DFT results

Compound & Space group & System & Functional & Largest Sn–ligand distance in the first coordination shell [Å] & Strain perpendicular to the (001) plane [%] \\
\hline
ottemannite tin sesquisulfide & Pnma & -1% equibiaxial strain in (001) & r2SCAN+rVV10 & 3.409 & 1.134 \\